DFT results

o-hafnium dioxide (Pca2_1, orthorhombic), Ta at the Hf position paired with H in an interstitial position, charge -3, spin 1/2, about C1 symmetry, nucleus: H with 1 Ta at 1.79 Å and 2 Hf at 2.04 to 2.22 Å, part of the defect, 1.79 Å from the atom with the most spin | hybrid DFT (HSE06) (remark: the electron may be partly the host's own) | weakest principal component of the ¹H hyperfine interaction: -13.4 MHz | intermediate-magnitude principal value of the ¹H hyperfine tensor: -27.2 MHz | largest-magnitude eigenvalue of A(¹H): -42.1 MHz
α-cristobalite SiO2(101) with 4.9 single silanols per nm², band of the symmetric Si-Cl stretch of Cl bonded to Si (one mode per cell) at the reacting site after the step O-SiMe3* + SiCl4 → O-SiCl3* + SiMe3Cl (earlier: SiMe3(NMe2) binds at O-H and loses NMe2 as HNMe2), 1.6 nm² cell | rev-vdW-DF2 (remark: such values missed their lab check in r2SCAN+rVV10; the product may have lower forms; less sure, as it couples to atoms that were held) | harmonic frequency ω: 436 cm-1